First-principles data

compound	system	method	remark	energy change on desorption of the etch product [eV]
(001) facet of SnF4	reaction Sn(NH2)2* + 2 F* → Sn vacancy + SnF2(NH2)2(g) at a top Sn atom (originally bonded to 6 F), lateral cell area of 1.65 nm²	HSE06-D3(BJ)//r2SCAN+rVV10	not checked against measurements	4.78
β-ZrF4(100)	reaction Zr(CH3COO)3* + F* → Zr vacancy + ZrF(CH3COO)3(g) at a top Zr atom (originally bonded to 6 F), 1.54 nm² cell	rev-vdW-DF2//r2SCAN+rVV10	not checked against measurements	3.93
NiCl2 (10-14) with one NiCl2 unit added	reaction Ni(NMe2)* + Cl* → NiCl(NMe2)(g) at the added Ni atom (originally bonded to 4 Cl), lateral cell area of 1.44 nm²	RPBE//r2SCAN+rVV10	not checked against measurements; its electronic state is in doubt	0.20
α-phase AlF3(11-20)	reaction Al(C2H5)2* + F* → Al vacancy + AlF(C2H5)2(g) at a top Al atom (originally bonded to 5 F), lateral cell area of 1.39 nm²	HSE06-D3(BJ)//r2SCAN+rVV10	not checked against measurements; a state may be metastable	2.61
fluorinated monoclinic HfO2(-111) surface at a F coverage of 18.3 nm⁻²	reaction HfCl* + 3 F* → Hf vacancy + HfF3Cl(g) at a top Hf atom (originally bonded to 6 F; already out on the surface, 6.3 Å from its lattice site), reconstructed surface, 1.31 nm² cell	rev-vdW-DF2//r2SCAN+rVV10	not checked against measurements; the surface has many rebuilt forms, and lower ones may exist; the surface is metastable, as it has a lower form	1.98
(10-14) facet of MgCl2	reaction Mg(tfac)* + Cl* → Mg vacancy + MgCl(tfac)(g) (tfac = trifluoroacetylacetonate) at a top Mg atom (originally bonded to 5 Cl), lateral cell area of 1.56 nm²	ωB97M-V//r2SCAN+rVV10	not checked against measurements	2.90
(111) facet of BaF2	reaction Ba(py)2* + 2 F* → Ba vacancy + BaF2(py)2(g) (py = pyridine) at a top Ba atom (originally bonded to 7 F), lateral cell area of 1.48 nm²	ωB97M-V//r2SCAN+rVV10	not checked against measurements; a state may be metastable	5.81
rutile SnO2(110) fluorinated to a coverage of 9.3 F atoms/nm²	reaction Sn(SCH3)* + 3 F* → Sn vacancy + SnF3(SCH3)(g) at a top Sn atom (originally bonded to 5 O and 1 F), lateral cell area of 1.29 nm²	RPBE//r2SCAN+rVV10	not checked against measurements; a structure isn't fully relaxed; its electronic state is in doubt; sensitive to the slab's thickness	2.22
F-terminated α-Al2O3(0001) (15.3 F/nm²)	reaction Al(OiPr)2* + F* → Al vacancy + AlF(OiPr)2(g) at a top Al atom (originally bonded to 3 O and 3 F), lateral cell area of 1.37 nm²	rev-vdW-DF2//r2SCAN+rVV10	not checked against measurements; a state may be metastable	3.72
5-coordinated surface site of ScF3 (100)	reaction Sc(CH3COO)2* + F* → Sc vacancy + ScF(CH3COO)2(g) at a top Sc atom (originally bonded to 5 F), lateral cell area of 1.62 nm²	HSE06-D3(BJ)//r2SCAN+rVV10	not checked against measurements; a state may be metastable; includes a rearrangement of the surface; the vacancy's form may be peculiar to r2SCAN+rVV10	6.18
(01-12) facet of InF3	reaction In(CH3CN)2* + 3 F* → In vacancy + InF3(CH3CN)2(g) at a top In atom (originally bonded to 6 F), lateral cell area of 1.17 nm²	RPBE//r2SCAN+rVV10	not checked against measurements; a state may be metastable	1.78
F-terminated bixbyite Y2O3(111) (3.1 F nm⁻²)	reaction Y(OCH3)* + 2 F* → Y vacancy + YF2(OCH3)(g) at a top Y atom (originally bonded to 3 O and 3 F), lateral cell area of 1.94 nm²	RPBE//r2SCAN+rVV10	not checked against measurements	5.95
CuCl(110)	reaction Cu(NMe3)2* + Cl* → Cu vacancy + CuCl(NMe3)2(g) at a top Cu atom (originally bonded to 3 Cl), 1.60 nm² cell	HSE06-D3(BJ)//r2SCAN+rVV10	not checked against measurements; the whole slab distorted, so it may not be the real surface	2.36
HfF4 (100) with one HfF4 unit added	reaction Hf(CO)* + 4 F* → HfF4(CO)(g) at the added Hf atom (originally bonded to 6 F), lateral cell area of 1.52 nm²	ωB97M-V//r2SCAN+rVV10	not checked against measurements	2.31
(110) facet of MgF2	reaction Mg(OH)2* → Mg vacancy + Mg(OH)2(g) at a top Mg atom (originally bonded to 5 F), lateral cell area of 1.58 nm²	ωB97M-V//r2SCAN+rVV10	not checked against measurements	6.16
adsorbate-free hexagonal La2O3(0001) surface	reaction LaCl3(PMe3)* + 3 H* (on O) → La vacancy holding 3 H + LaCl3(PMe3)(g) at a top La atom (originally bonded to 6 O), lateral cell area of 1.20 nm²	rev-vdW-DF2//r2SCAN+rVV10	not checked against measurements; a state may be metastable	4.01
GaF3(01-12) at its fivefold site	reaction GaBr* + 2 F* → Ga vacancy + GaF2Br(g) at a top Ga atom (originally bonded to 5 F), 2.01 nm² cell	r2SCAN+rVV10	not checked against measurements; a state may be metastable	4.43
β-ZrF4(100) with one added ZrF4 unit	reaction Zr(dmae)2* + 2 F* → ZrF2(dmae)2(g) (dmae = 2-dimethylaminoethoxide) at the added Zr atom (originally bonded to 6 F), lateral cell area of 1.54 nm²	RPBE//r2SCAN+rVV10	not checked against measurements	-0.11
5-coordinated surface site of FeF3 (01-12)	reaction FeCl2* + F* → Fe vacancy + FeFCl2(g) at a top Fe atom (originally bonded to 5 F), lateral cell area of 1.33 nm²	ωB97M-V//r2SCAN+rVV10	not checked against measurements; a state may be metastable	4.27
Cl-covered monoclinic HfO2(-111), 9.2 Cl atoms/nm²	reaction Hf(OiPr)4* → Hf vacancy + Hf(OiPr)4(g) at a top Hf atom (originally bonded to 4 O and 3 Cl), lateral cell area of 1.31 nm²	RPBE//r2SCAN+rVV10	not checked against measurements; a state may be metastable; includes the strain of a crowded layer; may include a rearrangement of the surface	-1.37
ZnF2(110)	reaction Zn(PMe3)2* + 2 F* → Zn vacancy + ZnF2(PMe3)2(g) at a top Zn atom (originally bonded to 5 F), 1.65 nm² cell	HSE06-D3(BJ)//r2SCAN+rVV10	not checked against measurements; a state may be metastable	3.56
clean CaO(100) slab	reaction CaCl2(NH3)2* + 2 H* (on O) → Ca vacancy holding 2 H + CaCl2(NH3)2(g) at a top Ca atom (originally bonded to 5 O), lateral cell area of 1.37 nm²	r2SCAN+rVV10	not checked against measurements; a state may be metastable	3.15
a-SiO2 with free OH at 1.4 per nm²	reaction Si(CF3COO)4* + 4 H* (on O) → Si vacancy holding 4 H + Si(CF3COO)4(g) at a top Si atom (originally bonded to 4 O), lateral cell area of 1.45 nm²	rev-vdW-DF2//r2SCAN+rVV10	not checked against measurements; a state is an ion pair, not a neutral adsorbed molecule; a state may be metastable; another Si also takes a fifth neighbour, which the equation doesn't show; crowded by its periodic images; one patch of a glass that a learned potential made; the site is in a strained three-membered ring; the surface is metastable, as it has a lower form	1.73
(111) surface of β-PbF2	reaction PbI* + F* → Pb vacancy + PbFI(g) at a top Pb atom (originally bonded to 7 F), lateral cell area of 1.35 nm²	ωB97M-V//r2SCAN+rVV10	not checked against measurements; may include a rearrangement of the surface; the vacancy's form may be peculiar to r2SCAN+rVV10	2.99